Calculated properties

Task: estimate the EAM (force field) result for TiTa2Co9 (P4/mmm).
Answer: G$_H$ 72.33 GPa, Young's modulus (Voigt–Reuss–Hill average) 193.2 GPa, C11 253.0 GPa, C12 174.2 GPa, C13 166.5 GPa and C33 247.3 GPa

Task: estimate the DFT-LDA result for Ga2PAs (R3m) (on the lattice of In2PAs) (remark: doubtful).
Answer: G$_H$ 33.88 GPa, Young's modulus (Voigt–Reuss–Hill average) 67.26 GPa, C11 68.61 GPa, C12 0.68 GPa, C13 -3.15 GPa and C33 72.92 GPa

Task: estimate the GFN1-xTB (tight binding) result for In5P4As (I-4).
Answer: G$_H$ 22.35 GPa, Young's modulus (Voigt–Reuss–Hill average) 60.11 GPa, C11 89.38 GPa, C12 49.44 GPa, C13 54.49 GPa and C33 85.16 GPa

Q: What does PET-OMat-S (machine-learned potential) give for W3AlC2 (P63/mmc)?
A: The G$_H$ is 100.6 GPa, the Young's modulus (Voigt–Reuss–Hill average) is 263.5 GPa, the C11 is 356.5 GPa, the C12 is 140.1 GPa, the C13 is 190.9 GPa and the C33 is 325.6 GPa.

Q: What does GGA-PBEsol give for NaBiO$_3$ (R3c, #161) (started as R3c)?
A: The G$_H$ is 57.55 GPa, the Young's modulus (Voigt–Reuss–Hill average) is 144.8 GPa, the ΔE relative to R$\bar{3}$c is -7.22 meV atom⁻¹, the VRH Poisson's ratio is 0.258 and the v$_L$ (polycrystal) is 5.023 km/s.

Q: What does GGA-PBEsol give for TlGaPAs (Pmm2, #25)?
A: The G$_H$ is 32.31 GPa, the Young's modulus (Voigt–Reuss–Hill average) is 82.51 GPa, the VRH Poisson's ratio is 0.277, the v$_L$ (polycrystal) is 4.053 km/s, the shear sound speed (polycrystalline) is 2.251 km/s and the θ$_D$ from elastic constants is 256.2 K.

Q: What does MACE-MPA-0 (machine-learned potential) give for TiPb$_2$NbO$_6$ (Pmm2, #25)?
A: The G$_H$ is 38.26 GPa, the Young's modulus (Voigt–Reuss–Hill average) is 98.27 GPa, the VRH Poisson's ratio is 0.284, the v$_L$ (polycrystal) is 4.009 km/s, the shear sound speed (polycrystalline) is 2.200 km/s and the θ$_D$ from elastic constants is 305.3 K.

Q: What does Stillinger-Weber (force field) give for HgZn2S2Se (P3m1)?
A: The G$_H$ is 30.61 GPa, the Young's modulus (Voigt–Reuss–Hill average) is 81.10 GPa, the C11 is 116.5 GPa, the C12 is 55.65 GPa, the C13 is 54.39 GPa and the C33 is 133.4 GPa.

Task: estimate the MACE-MPA-0 (machine-learned potential) result for Co$_3$Pd (C2/m, #12).
Answer: G$_H$ 93.07 GPa, Young's modulus (Voigt–Reuss–Hill average) 238.1 GPa, VRH Poisson's ratio 0.279, v$_L$ (polycrystal) 5.625 km/s, shear sound speed (polycrystalline) 3.114 km/s and θ$_D$ from elastic constants 448.1 K

Q: What does r²SCAN give for In2AlP3 (P3m1)?
A: The G$_H$ is 39.17 GPa, the Young's modulus (Voigt–Reuss–Hill average) is 99.98 GPa, the C11 is 133.9 GPa, the C12 is 48.14 GPa and the C13 is 40.01 GPa.

Q: What does MACE-MPA-0 (machine-learned potential) give for BeZnTe$_2$ (P3m1, #156)?
A: The G$_H$ is 26.42 GPa, the Young's modulus (Voigt–Reuss–Hill average) is 68.24 GPa, the C11 is 92.10 GPa, the C12 is 42.03 GPa, the C13 is 26.78 GPa and the C33 is 115.5 GPa.

Q: What does MACE-MPA-0 (machine-learned potential) give for TiIrO$_4$ (Pmmm, #47)?
A: The G$_H$ is 63.87 GPa and the Young's modulus (Voigt–Reuss–Hill average) is 174.2 GPa.

Q: What does PET-OMat-S (machine-learned potential) give for AsNbO$_4$ (Cmmm, #65)?
A: The G$_H$ is 53.90 GPa, the Young's modulus (Voigt–Reuss–Hill average) is 143.8 GPa, the VRH Poisson's ratio is 0.334, the v$_L$ (polycrystal) is 6.495 km/s, the shear sound speed (polycrystalline) is 3.241 km/s and the θ$_D$ from elastic constants is 466.4 K.

Q: What does SevenNet-l3i5 (machine-learned potential) give for Li$_6$NbAsO$_8$ (P2, #3)?
A: The G$_H$ is 49.01 GPa, the Young's modulus (Voigt–Reuss–Hill average) is 123.8 GPa, the VRH Poisson's ratio is 0.264, the v$_L$ (polycrystal) is 6.364 km/s, the shear sound speed (polycrystalline) is 3.607 km/s and the θ$_D$ from elastic constants is 567.9 K.

Task: estimate the PET-OMAD-S (machine-learned potential) result for Sc$_3$In$_2$N$_5$ (R$\bar{3}$m, #166).
Answer: G$_H$ 110.5 GPa, Young's modulus (Voigt–Reuss–Hill average) 277.7 GPa, C11 375.1 GPa, C12 116.3 GPa, C13 97.60 GPa and C33 341.9 GPa

Task: estimate the PBE+D3(BJ) result for InGa3Te4 (P3m1) (on the lattice of InGa3Se4) (remark: doubtful).
Answer: G$_H$ 28.68 GPa, Young's modulus (Voigt–Reuss–Hill average) 75.75 GPa, C11 112.0 GPa, C12 53.60 GPa, C13 46.25 GPa and C33 117.5 GPa